DFT results

WC predicts that the (10-10) facet of NiAs-type chromium antimonide (P6₃/mmc) (13.7-Å-thick slab) has a magnetic moment per atom of 1.38 μB per atom.